vdW-DF-C09 predicts that a neutral Zn vacancy (12-fold site) in MgCu3Zn9 (space group P-1) (26-atom cell, from the pure elements) (remark: doubtful: it includes the strain energy of another functional's geometry) has a formation energy of 1.23 eV.

LC-ωPBE predicts that Ba4BO7 (space group P1) (close pair) (remark: doubtful) has a computed widest gap near the Fermi level of 6.383 eV.